Calculated properties

1. AgGaTeSe [I212121]: r²SCAN+rVV10 net magnetic moment 0.00 μB/atom
2. Hg2SiO4 [Pnma]: DFT-r2SCAN net magnetic moment 0.00 μB/atom
3. PbS2 [P63mc]: vdW-DF-cx net magnetic moment 0.00 μB/atom
4. Tl4P2O7 [P-3m1]: DFT-r2SCAN net magnetic moment 0.00 μB/atom